Calculated properties

Calculations on As substituting for Se (site 1 of 2) in Mg₃Se₂Te [Cc] (site fraction 1/16) with mBJ yield a net spin moment of the cell of 1 μB and a largest spin moment on one atom of 0.354 μB.
With GGA-PBEsol, we obtain for K substituting for Ti in antiferrodistortive SrTiO₃ (site fraction 1/8) a net spin moment of the cell of 2.961 μB and a largest spin moment on one atom of 0.290 μB.
Calculations on Cr substituting for Nb in NbAs2 [C2/m] (10% Cr) with GGA-PBEsol (remark: doubtful) yield a net spin moment of the cell of 0.416 μB and a largest spin moment on one atom of 0.413 μB.
Calculations on W substituting for Pb in rock-salt PbTe [Fm-3m] (site fraction 1/16) with mTASK yield a net spin moment of the cell of 4 μB and a largest spin moment on one atom of 2.860 μB.
Calculations on Hf substituting for Bi (site 2 of 2) in Bi₂O₂ClBr [P4mm] (site fraction 1/8) with PBE0 (remark: doubtful) yield a net spin moment of the cell of 0.248 μB and a largest spin moment on one atom of 0.020 μB.
With HSE, we obtain for a neutral In interstitial in In2Al4P5Sb [P3m1] (36-atom cell) (remark: doubtful) a net spin moment of the cell of 0.500 μB and a largest spin moment on one atom of 0.009 μB.
Calculations on a neutral Se vacancy (next to 1 Hf and 2 Zr) in Hf3ZrS6Se2 [Pm] (24-atom cell) with DFT-LDA (remark: doubtful: the moment doesn't fit the electron count, so bands are partly filled on this k-mesh) yield a net spin moment of the cell of 1.709 μB and a largest spin moment on one atom of 0.242 μB.
Calculations on a neutral Eu vacancy in Eu2Hf2O7 [Fd-3m] (44-atom cell) with HSE yield a net spin moment of the cell of 39 μB and a largest spin moment on one atom of 5.971 μB.
With GGA-PBEsol, we obtain for a neutral vacancy on the Cr sublattice (site 2 of 2) in Cr₃Mn₃O₈ [C2/m] (28 atoms per supercell) (remark: not the ground state) a net spin moment of the cell of 40 μB and a largest spin moment on one atom of 3.899 μB.
With vdW-DF, we obtain for a neutral N interstitial in Ga5AlN6 [C222] (24-atom cell) a net spin moment of the cell of 1 μB and a largest spin moment on one atom of 0.529 μB.
Calculations on a neutral vacancy on the F sublattice (4-fold site) in CsSrF₃ [P4/mbm] (40 atoms per supercell) with BLYP (remark: doubtful: a missing or small moment may come from starting with too little spin, or none) yield a net spin moment of the cell of 0.000 μB and a largest spin moment on one atom of 0.000 μB.
Calculations on Cl substituting for O in Na₂LaO₆I [R-3] (site fraction 1/18) with r2SCAN+D3(BJ)-ATM yield a net spin moment of the cell of 1 μB and a largest spin moment on one atom of 0.160 μB.